DFT results

iron mononitride(111) (No. 216), terminated by Fe over N, from the bulk band edges by r2SCAN -> E_vac − E_VBM 4.42 eV
Ba₂Nb₅O₉ (No. 123), dilute-limit Sb incorporation by r2SCAN (remark: it replaces Nb) -> solution energy referenced to the solute chemical potential at saturation 3.61 eV, ΔV on adding the solute 3.6 Å³ per solute atom
Y₀.₅Sc₁.₅Si₂O₇ (No. 12), statistically disordered mixed crystal by r2SCAN -> mean nearest-neighbor Y–O bond distance 2.25 Å, mean nearest-neighbor Sc–O bond distance 2.13 Å
Sr₃Ga₃N₅(010) (No. 2), terminated by N over Sr, from the bulk band edges by HSE06 -> E_vac − E_VBM 3.79 eV